Computed values

When FeCoF4 in Cmmm (-2.4% uniaxial strain along [010]) is calculated with vdW-DF-C09, the atomic volume is 11.5 Å^3/atom.